First-principles data

interfacial carbon impurity on silicon lattice sites, epitaxial NiSi2(111) on Si(111), type B, areal density 0.49 × 10¹⁴ cm⁻² by r²SCAN (remark: another sort of site lies lower; an idealized interface; this method failed its lab check) => segregation energy (from the interior of Si) -0.01 eV, segregation energy (from the interior of NiSi2) -2.43 eV, shift of the electron barrier (doped less clean) 0.00 eV
VN (100)/LaOF (001) by r2SCAN+rVV10 => shortest distance across 2.08 Å, interface dipole -0.31 eV